DFT results

compound, symmetry, case, method, remark, result, experiment
Pb2ZrSnO6, R3m, +1.6% biaxial strain in the (0001) plane, DFT-LDA, -, calculated band-gap energy 2.91 eV, -
SnHf₃O₈, "P4̄m2, No. 115", at 2 GPa, r²SCAN, -, V/N 11.0 Å3/atom, -
wurtzite InN, P63mc, +0.5% biaxial strain in the (0001) plane, PBE0, -, calculated band-gap energy 1.41 eV, unstrained InN (P63mc): band gap 0.7 eV (approximate)
CuAu-ordered Al₀.₅Ga₀.₅As, "P4̄m2, No. 115", under uniaxial strain of -1% in the [100] direction, DFT-LDA, -, V/N 22.0 Å3/atom, -
MnP-type FeAs, -, "ε_biax = +3% in the (001) plane, all other strains zero", GGA-PBEsol, doubtful, density of states within about 0.2 eV of the Fermi energy 0.358 states/eV per atom; strain energy 25.74 meV per atom, -
TaNb2Se6, -, sheet, GGA-PBE, -, density of states within about 0.2 eV of the Fermi energy 0.643 states/eV per atom, -
PbSb2O6-type SrSb2O6, P-31m, -1.2% biaxial strain in the (0001) plane, RPBE, -, strain energy 3.646 meV per atom; average in-plane stress (tensile positive) -3.093 GPa, -
Nb3VSe8, P3m1, -, PBE+D3(BJ), -, a-axis length 3.399 Å; lattice parameter c 24.31 Å; ρ 6.564 g/cm3; average nearest-neighbour interatomic distance 2.566 Å, -
NaLiTaNbO6, R3, -, GGA-PBEsol, -, a-axis length 5.344 Å; lattice parameter c 13.76 Å; ρ 5.851 g/cm3; average nearest-neighbour interatomic distance 1.973 Å, -
GeSnSSe, R3m, -, SevenNet-l3i5 (machine-learned potential), -, ΔEf -0.32 eV/atom, -
AlFeLa₂O₆, "R3̄, No. 148", "ε_biax = +1.6% in the (0001) plane, all other strains zero", GGA-PBEsol, -, average nearest-neighbour interatomic distance 2.027 Å; shortest Al–neighbor distance in the first coordination shell 1.913 Å; d_max from Al to its first coordination shell 1.913 Å, -
AlGa₆InN₈, "Cm, No. 8", -, PBEsol+D3(BJ), -, CBM effective mass 0.17 m_0, -
Ge₂MoCrTe₆, -, "freestanding sheet, +2% in-plane uniaxial strain perpendicular to the shortest lattice vector", GGA-PBE, -, magnetic moment per atom 0.60 Bohr magnetons per atom, -
Ni₄FeNd, "P6̄m2, No. 187", at 4 GPa, SevenNet-l3i5 (machine-learned potential), -, V/N 13.9 Å3/atom, -
ordered In₀.₅Ga₀.₅S, "P3̄m1, No. 164", constrained to the InGaSe₂ lattice, HSE06@PBE, -, calculated band-gap energy 1.18 eV, -
MoLaCsO₅, "P4/nmm, No. 129", at 3 GPa, GGA-PBEsol, -, volume change -7.626 %, -
ZrSSe, P3m1, -, PBE+D3(BJ), -, modulus of rigidity (Hill average) 26.90 GPa; VRH-averaged elastic modulus E 65.31 GPa; C11 124.5 GPa; C12 25.25 GPa; C13 9.42 GPa, -
Co₂Ho₂TmGe₇, "Amm2, No. 38", -, GGA-PBE, -, V/N 18.2 Å3/atom, -
L10 FeNi, -, -, GGA-PBE, -, lowest q = 0 optical phonon frequency ν_opt (minus sign if imaginary) 200.7 1/cm, -
AlGaLa₂S₆, "P4/mmm, No. 123", -, MACE-MPA-0 (machine-learned potential), without LO-TO splitting, highest-frequency Γ mode without LO–TO splitting 389 1/cm, -
ordered RuGe₀.₇₅Si₀.₂₅, "R3, No. 146", -, PET-OMat-S (machine-learned potential), -, V/N 14.3 Å3/atom, -
CoPtSi₂, "Pmc2₁, No. 26", -, GGA-PBE, -, d_max from Co to its first coordination shell 2.874 Å, -
MgKSb, "P4/nmm, No. 129", (110) in-plane biaxial strain of -3%, GGA-PBEsol, -, CBM effective mass 0.28 m_0, -
Al₃Ga₂P₄As, "R3m, No. 160", -, PET-OMAD-S (machine-learned potential), -, incompressibility 78 GPa, -
PbZrSn₂O₆, "P4/mmm, No. 123", -, SevenNet-l3i5 (machine-learned potential), -, C44 38.81 GPa, -
Sn₃GeSSe₇, -, "freestanding sheet, biaxially strained in plane by +2%", GGA-PBE, -, calculated minimum vertical band gap 0.638 eV, -
ordered AlP₀.₅As₀.₅, "P4̄m2, No. 115", (001) in-plane biaxial strain of +1.2%, PET-MAD-S 1.6 (machine-learned potential), -, strain energy 2.280 meV per atom; average in-plane stress (tensile positive) 1.353 GPa, -
Cr₂LaBO₆, "R32, No. 155", -, GGA-PBE, not the ground state, ρ 5.394 g/cm3; average nearest-neighbour interatomic distance 1.758 Å; a-axis length 5.061 Å; lattice parameter c 14.56 Å; mean distance between the chromium site and the 6 closest atoms 2.055 Å, -
Al₂InP₃, "P3m1, No. 156", -, HSE, -, calculated minimum vertical band gap 2.962 eV, -
ZrCl₄, "P2/c, No. 13", -, PBE+D3(BJ), -, static k value 6.1, -
Zn2AsI, P-6m2, at 0.5 GPa, rVV10, without LO-TO splitting, highest-frequency Γ mode without LO–TO splitting 174 1/cm, -
Ca2MgCdN2I2, Cmm2, -, PBEsol+D3, -, CBM effective mass 0.27 m_0, -